Computed values

compound & space group & theory & bulk modulus K [GPa] \\
\hline
Ti4Ag3AuCd8 & I4/mmm & MACE-MPA-0 (machine-learned potential) & 73 \\
CaCu$_4$P$_2$ & R$\bar{3}$m & PET-MAD-S 1.6 (machine-learned potential) & 93 \\
LuGaO$_3$ & Imma & DFT (PBEsol) & 184 \\
Ni6ZnSn & P-6m2 & MACE-MPA-0 (machine-learned potential) & 165 \\